First-principles data

AgZn2BO4 in Pmn21 by r2SCAN => net spin moment 0.00 μB/atom
cubic AuBi2 in Pa-3 by r2SCAN => net spin moment 0.00 μB/atom